First-principles data

[PBE] Ni2RuGe (Fm-3m, cubic): minimum optical phonon frequency ω_min at the Γ point (imaginary modes negative) = 140.4 cm⁻¹
[PET-MAD-S 1.6 (machine-learned potential)] Pb5S2Se2Te (I4mm, tetragonal): minimum optical phonon frequency ω_min at the Γ point (imaginary modes negative) = -57.14 cm⁻¹
[PBE] Cd2Zn2S3Se (P3m1, trigonal): minimum optical phonon frequency ω_min at the Γ point (imaginary modes negative) = 34.43 cm⁻¹
[PBEsol] HgZnO2 (P3m1, trigonal): minimum optical phonon frequency ω_min at the Γ point (imaginary modes negative) = 25.05 cm⁻¹
[PET-OMat-S (machine-learned potential)] WC-type niobium mononitride, biaxial ε∥ = -1.6%, (10-10) plane: minimum optical phonon frequency ω_min at the Γ point (imaginary modes negative) = 534.3 cm⁻¹
[r²SCAN] WMo (Cmme, orthorhombic), at 12 GPa: minimum optical phonon frequency ω_min at the Γ point (imaginary modes negative) = 109.8 cm⁻¹
[PET-OMat-S (machine-learned potential)] MgP2W2O10 (P1, triclinic): minimum optical phonon frequency ω_min at the Γ point (imaginary modes negative) = 80.75 cm⁻¹
[r²SCAN] magnesium germanium nitride (R3m, rhombohedral), biaxial ε∥ = +1.6%, (0001) plane: minimum optical phonon frequency ω_min at the Γ point (imaginary modes negative) = 166.0 cm⁻¹
[MACE-MPA-0 (machine-learned potential)] alpha-tungsten disilicide, under uniaxial strain of -3% in the [100] direction, other dimensions fixed: minimum optical phonon frequency ω_min at the Γ point (imaginary modes negative) = 259.2 cm⁻¹
[LDA] NaCu2 (Fd-3m, cubic): minimum optical phonon frequency ω_min at the Γ point (imaginary modes negative) = 129.2 cm⁻¹
[PET-OMAD-S (machine-learned potential)] In2Ga5P2Sb5 (Cm, monoclinic): minimum optical phonon frequency ω_min at the Γ point (imaginary modes negative) = 31.87 cm⁻¹
[r²SCAN] Ge2Sb2SeTe4 (Cm, monoclinic): minimum optical phonon frequency ω_min at the Γ point (imaginary modes negative) = -42.42 cm⁻¹
[PET-MAD-S 1.6+D3(BJ) (machine-learned potential)] GaAuS3 (C2/c): minimum optical phonon frequency ω_min at the Γ point (imaginary modes negative) = -72.31 cm⁻¹
[PET-OMat-S (machine-learned potential)] Mn2STe (R-3m, rhombohedral) (remark: not the ground state): minimum optical phonon frequency ω_min at the Γ point (imaginary modes negative) = 92.59 cm⁻¹
[PBEsol] full-Heusler NbFe2Al, biaxially strained by +1.5% in the (001) plane, cell otherwise fixed: minimum optical phonon frequency ω_min at the Γ point (imaginary modes negative) = 219.2 cm⁻¹
[LDA] lead scandium tantalate (P4/mmm, tetragonal): minimum optical phonon frequency ω_min at the Γ point (imaginary modes negative) = -113.8 cm⁻¹
[PET-OMAD-S (machine-learned potential)] Ga2Al5As5Sb2 (R3m, rhombohedral): minimum optical phonon frequency ω_min at the Γ point (imaginary modes negative) = 31.52 cm⁻¹
[PBEsol] GaBNAs (P3m1), on the lattice of GaBNP: minimum optical phonon frequency ω_min at the Γ point (imaginary modes negative) = 102.9 cm⁻¹
[PET-OMAD-S (machine-learned potential)] Al3Ga3WO12 (R3): minimum optical phonon frequency ω_min at the Γ point (imaginary modes negative) = 150.1 cm⁻¹
[PBE+D3(BJ)] Ga4SeS3 (P3m1, trigonal), biaxial ε∥ = -1.6%, (0001) plane: minimum optical phonon frequency ω_min at the Γ point (imaginary modes negative) = 19.26 cm⁻¹, average electronic part of the relative permittivity = 6.853, long-wavelength index of refraction (isotropic average) = 2.618
[SevenNet-0 (machine-learned potential)] Ge2ZrTiO6 (Pmm2, orthorhombic): minimum optical phonon frequency ω_min at the Γ point (imaginary modes negative) = -188.9 cm⁻¹
[revTPSS] AgLuS2 (R-3m, rhombohedral): minimum optical phonon frequency ω_min at the Γ point (imaginary modes negative) = 63.42 cm⁻¹
[r²SCAN] YNiBi (F-43m, cubic), constrained to the YPtBi lattice (remark: doubtful: the smearing may have much effect on the result): minimum optical phonon frequency ω_min at the Γ point (imaginary modes negative) = 108.8 cm⁻¹
[PBE] wurtzite aluminum antimonide (P6_3mc, hexagonal), biaxial ε∥ = -2%, (10-10) plane: minimum optical phonon frequency ω_min at the Γ point (imaginary modes negative) = 41.90 cm⁻¹
[PET-OMat-S (machine-learned potential)] Sc2YN3 (C2/m, monoclinic): minimum optical phonon frequency ω_min at the Γ point (imaginary modes negative) = 144.7 cm⁻¹
[PET-MAD-S 1.6 (machine-learned potential)] Ta2S5 (I4/mmm): minimum optical phonon frequency ω_min at the Γ point (imaginary modes negative) = -89.95 cm⁻¹
[SevenNet-l3i5 (machine-learned potential)] W3MoGeSi7 (Cm, monoclinic): minimum optical phonon frequency ω_min at the Γ point (imaginary modes negative) = 103.7 cm⁻¹
[LDA] NiZnSn2 (P-3m1, trigonal), at 2.5 GPa: minimum optical phonon frequency ω_min at the Γ point (imaginary modes negative) = 129.9 cm⁻¹
[PBEsol] NaCd4P3 (R-3m, rhombohedral): minimum optical phonon frequency ω_min at the Γ point (imaginary modes negative) = 40.82 cm⁻¹
[SevenNet-0 (machine-learned potential)] ZrGeSiO6 (P2): minimum optical phonon frequency ω_min at the Γ point (imaginary modes negative) = -77.17 cm⁻¹
[MACE-MPA-0 (machine-learned potential)] MgCd2Zn3O6 (Cm): minimum optical phonon frequency ω_min at the Γ point (imaginary modes negative) = 54.30 cm⁻¹
[LDA] ZnSnSSe (P3m1, trigonal): minimum optical phonon frequency ω_min at the Γ point (imaginary modes negative) = 42.24 cm⁻¹